Calculated properties

rhombohedral CdGaSbSe (No. 160) by r2SCAN+rVV10 -> percent change of axes for 1 percent of volume (a) 0.35, percent change of axes for 1 percent of volume (c) 0.30
M'-LuTaO4 (No. 13) by r2SCAN meta-GGA -> percent change of axes for 1 percent of volume (a) 0.12, percent change of axes for 1 percent of volume (b) 0.77, percent change of axes for 1 percent of volume (c) 0.09
hexagonal Ti2Si (No. 189) by r2SCAN meta-GGA -> percent change of axes for 1 percent of volume (a) 0.26, percent change of axes for 1 percent of volume (c) 0.47
tetragonal Sr4Hf3O10 (No. 139) by r2SCAN meta-GGA -> percent change of axes for 1 percent of volume (a) 0.32, percent change of axes for 1 percent of volume (c) 0.35